| Formula | Case | Theory | Remark | Core-level W 4f7/2 binding energy (from the Fermi level, calibrated to one measured line) [eV] | Core-level W 4f7/2 binding-energy shift (relative to the substrate's own line) [eV] | Initial-state part of the W 4f7/2 shift (relative to the substrate's own line) [eV] | Final-state (screening) part of the W 4f7/2 shift (relative to the substrate's own line) [eV] |
|---|---|---|---|---|---|---|---|
| clean W(110) surface | surface W atom (bonded to 10 W, and to 2 Cl of the adsorbate; 0.1 Å above the adsorbate-free surface's top heavy atom) beside reacted SnCl4 (split into Sn (on W) and 4 × Cl (on W)), surface concentration Γ = 0.88 nm⁻² | r²SCAN ΔSCF on r²SCAN+rVV10 geometries | its lab check passed, but had no case like this; other products may be lower | 31.46 | 0.07 | 0.26 | -0.19 |